Simulation summary

* amorphous InGaZnO4, H atom (neighbours Zn at 1.97 Å (which has 4 O); nearest O at 2.06 and 2.45 Å) with the most spin in its sphere at interstitial H (charge 0; as H on metal; nearest metals Zn at 2.0 Å, Ga at 2.5 Å, Zn at 2.6 Å, Ga at 2.8 Å and Ga at 3.2 Å): r2SCAN (remark: a learned potential made the glass; the structure isn't a minimum in HSE06; this form is never the stable one in HSE06) ¹H Fermi contact hyperfine coupling 1124 MHz, smallest-magnitude eigenvalue of the ¹H hyperfine matrix 1118 MHz, ¹H hyperfine coupling tensor principal component (intermediate in magnitude) 1125 MHz, ¹H hyperfine coupling tensor principal component (largest in magnitude) 1128 MHz